Task: estimate the r2SCAN on HSE06 geometries result for Sc on Si's site next to a vacancy of C in 4H-SiC (P63mc) (4H polytype, charge -2, spin 1/2, on the hexagonal site of C and the quasi-cubic site of Si, about Cs symmetry, nucleus: Si with 4 C at 1.88 to 1.89 Å, 5.15 Å from the atom with the most spin, mean of 2 alike) (remark: the isotropic part lacks core polarization).
Answer: isotropic HFCC of ²⁹Si -36.3 MHz and b(²⁹Si) (A∥ = a + 2b) -3.55 MHz

Task: estimate the r2SCAN on HSE06 geometries result for Pt on Si's site next to interstitial Li in diamond cubic Si (Fd-3m) (charge 0, spin 1/2, about C1 symmetry, nucleus: Si with 4 Si at 2.35 to 2.36 Å, 3.86 Å from the atom with the most spin, mean of 2 alike) (remark: the ground state is unsure; the isotropic part lacks core polarization).
Answer: isotropic HFCC of ²⁹Si -25.9 MHz and b(²⁹Si) (A∥ = a + 2b) -3.53 MHz